Calculated properties

orthorhombic Ti$_{3}$Hf$_{2}$Ge$_{4}$ [Pnma], (101) surface plane / DFT (r2SCAN) / work function 4.0 eV
tetragonal BiLa$_{3}$O$_{2}$ [I4/mmm], (101) surface plane / r²SCAN+rVV10 / work function 2.9 eV
Ni2GaS3 [Pnma], (010) surface / DFT (r2SCAN) / work function 5.5 eV
CoNi [R-3m], (02-21) surface / DFT (r2SCAN) / work function 4.7 eV
ThNbGe2 [Pnma], (101) surface / r²SCAN+rVV10 / work function 3.5 eV
V6Si5 [Ibam], (001) surface / DFT-PBEsol / work function 3.9 eV
tetragonal Zn$_{4}$Rh$_{2}$Pr [P4$_{2}$/mnm], (211) surface plane / DFT (r2SCAN) / work function 4.0 eV
Y2Zr2N3 [C2/m], (31-1) surface / DFT-PBEsol / work function 3.0 eV
B2 AlIr, (221) surface plane / r²SCAN+rVV10 / work function 4.9 eV
Ta2NiP [P21/m], (10-1) surface, no spin / DFT (r2SCAN) / work function 4.6 eV
monoclinic MoSb$_{2}$ [C2/m], (10$\bar{1}$) surface plane / DFT (r2SCAN) / work function 4.8 eV
tetragonal InNb$_{2}$ [I4/mmm], (103) surface plane / DFT (r2SCAN) / work function 4.3 eV
Y7In3N2 [Cmmm], (010) surface / DFT (r2SCAN) / work function 3.2 eV
orthorhombic NiTmGe$_{3}$ [Cmmm], (100) surface plane, no spin / DFT (r2SCAN) / work function 4.3 eV
hexagonal PtBa [P6$_{3}$/mmc], (10$\bar{1}$0) surface plane / r²SCAN+rVV10 / work function 2.0 eV
Hf5Sn3B [P63/mcm], (11-20) surface / DFT (r2SCAN) / work function 4.4 eV
Cu5Au7 [P4/mmm], (106) surface / DFT (r2SCAN) / work function 5.0 eV
A15 V3Pd [Pm-3n], (210) surface / DFT (r2SCAN) / work function 4.2 eV
monoclinic Au$_{3}$Pd$_{8}$ [C2/m], (40$\bar{3}$) surface plane / DFT (r2SCAN) / work function 5.2 eV
cubic RhFeNb$_{6}$ [Pm$\bar{3}$], (210) surface plane / DFT (r2SCAN) / work function 4.0 eV
tetragonal Ga$_{3}$Co$_{4}$Ge [P4/mmm], (001) surface plane / DFT (r2SCAN) / work function 4.6 eV
monoclinic CoTa$_{2}$Si$_{2}$ [C2/m], (11$\bar{2}$) surface plane / DFT (r2SCAN) / work function 4.6 eV
tetragonal FeTi$_{5}$Sb$_{2}$ [I4/mcm], (100) surface plane / DFT (r2SCAN) / work function 4.0 eV
trigonal Y$_{3}$C$_{2}$ [P$\bar{3}$m1], (0001) surface plane / DFT (r2SCAN) / work function 3.6 eV